Simulation summary

r2SCAN gives Cd2CaSSe2 (space group No. 44) a mean atomic volume of 29.6 Å³ per atom. r²SCAN+D3(BJ) predicts that PtVSe3Te (space group No. 8) (+3% biaxial strain parallel to (100)) has a lattice parameter a of 12.78 angstrom, a unit cell dimension b of 3.786 angstrom, a unit cell dimension c of 6.230 angstrom, a volumetric mass density of 7.522 g/cm^3, a mean NN distance of 2.503 angstrom and a minimum first-shell distance around Te of 2.645 angstrom.